Simulation summary

* rhombohedral Co₃IrSb₄Te₄ (R3, #146): vdW-DF3-opt1 E_mix (ref. IrSbTe and CoSbTe, both P213) 6.478 meV/atom